DFT results

tetragonal Ca3Pd5Zn2 (P4/mbm, #127) / DFT-r2SCAN / resistivity times mean free path along worst axis: 19.0 ×10⁻¹⁶ Ω m²
orthorhombic Ca2CuIn3 (Pmm2, #25) / DFT-r2SCAN / formation energy: -0.44 eV per atom
orthorhombic ErGa (Cmcm, #63) / DFT-r2SCAN / interband ε2 (3 eV): 9.6 / interband ε2 (5 eV): 11
monoclinic PmBiO4 (C2/c, #15) / DFT-r2SCAN / mean Bader charge (Pm): 2.27 e / mean Bader charge (Bi): 2.56 e / mean Bader charge (O): -1.21 e
Mn2Zn6Ga (Fmmm) / DFT-r2SCAN / mean Bader charge (Mn): 0.40 e / mean Bader charge (Zn): -0.10 e / mean Bader charge (Ga): -0.21 e
orthorhombic VRh2Pt (Ama2, #40) / DFT-r2SCAN / interband ε2 (3 eV): 25 / interband ε2 (5 eV): 8.0
rhombohedral LaMg2Pd4Al (R-3m, #166) / DFT-r2SCAN / colour CIELAB (L*): 82 / colour CIELAB (a*): 4 / colour CIELAB (b*): 8 / colour CIELAB (C*): 9
hexagonal Y4ZnN3 (P6_3/mmc, #194) / DFT-r2SCAN / states at the Fermi level per eV per atom of its element (Y 4d): 0.40 / states at the Fermi level per eV per atom of its element (Zn 3d): 0.006 / states at the Fermi level per eV per atom of its element (N 2p): 0.038
hexagonal trivanadium tetrasulfide (V3S4) (P6_3/m, #176) / DFT-r2SCAN / states at the Fermi level per eV per atom of its element (V 3d): 0.28 / states at the Fermi level per eV per atom of its element (S 3p): 0.049
Ti3MnNi2Ga3 (P-62m) / DFT-r2SCAN / magnetic moment: 0.08 μB per atom
tetragonal MnRhO4 (I4_1md, #109) / r2SCAN+U / elastic constant (C11): 501 GPa / elastic constant (C12): 30.6 GPa / elastic constant (C13): 164 GPa / elastic constant (C33): 462 GPa / elastic constant (C44): 132 GPa
monoclinic Ag3Rh(PO4)2 (C2/m, #12) / DFT-HSE06 / calculated band gap: 2.96 eV
monoclinic Nb3VO8 (Cm, #8) / r2SCAN+U / magnetic moment: 0.25 μB per atom
monoclinic AgMn4O8 (C2/m, #12) / r2SCAN+U / nearest neighbours (Mn–O): 1.89 Å / nearest neighbours (Ag–O): 2.40 Å
cubic PdZrF6 (Fm-3m, #225) / DFT-r2SCAN / volume: 18.2 Å³ per atom
MnFe2Pt (I4/mmm) / DFT-r2SCAN / nearest neighbours (Fe–Fe): 2.59 Å / nearest neighbours (Mn–Pt): 2.59 Å